vdW-DF-cx run on Y2O3 (P21/m) finished: structural energy difference relative to the Ia-3 form = 48.89 meV per atom